First-principles data

bcc Mo asymmetric Σ75 (3 -4 0)/(2 -11 10) GB, 52.2° misorientation, with interstitial O, rank 58 among 142 sites, lowest MLIP energy first, solute density 0.67 nm⁻² by DFT (r2SCAN) (remark: not checked against measurements; it moved off that site as it relaxed) → segregation energy from its most stable site in bulk Mo (negative if bound) -2.24 eV